Simulation summary

## Bi<sub>2</sub>FeAlS<sub>6</sub> (R3, rhombohedral)
rSCAN results
remark: doubtful
electron effective mass: 1.80 electron masses